Calculated properties

Calculations on the reaction Ru(CH3)Cp(CO)2* → Ru(CH3)Cp(CO)* + CO* on Ru(0001) precovered with 10.1 H per nm² (in-plane cell area 1.59 nm²) with rev-vdW-DF2 (remark: the search may have missed a lower arrangement of the layer) yield a TS Ru···C distance (bond cleavage) of 2.66 Å, a rigid-slab imaginary frequency at the first-order saddle point, given as a positive number of 63 cm⁻¹, a Q_ads^TS (Bader, net) of -0.46 e and a zero-point energy correction to the forward activation energy of -0.02 eV.